Computed values

[PBE+U] TiZrSrBaO6 (space group Pmmm) (remark: doubtful: it includes the strain energy of another functional's geometry): mixing enthalpy with respect to P4/mmm Ba2ZrTiO6 and P4/mmm Sr2ZrTiO6 = 1.862 meV/atom